We ran GGA-PBEsol on a sheet of Hf3SnS8 (remark: doubtful: the gap is so narrow that the bands may be crossed or inverted) and found that its theoretical E<sub>g</sub>^dir is 0.045 eV. When L12 PdAu3 in Pm-3m is calculated with DFT-LDA, the DOS near E<sub>F</sub> (about ±0.2 eV) is 0.361 states/eV per atom and the Fermi velocity averaged over the Fermi surface is 8.830 10⁵ m/s. When W<sub>2</sub>Hf<sub>2</sub>SrS<sub>6</sub> in P4/mmm is calculated with PET-OMAD-S (machine-learned potential), the elastic constant C<sub>44</sub> is 43.47 GPa. We ran GGA-PBEsol on TiNbO4 in I-4m2 (-1.2% biaxial strain in the (001) plane) and found that its lattice strain Δd/d<sub>0</sub> of the (001) planes is 2.430 %.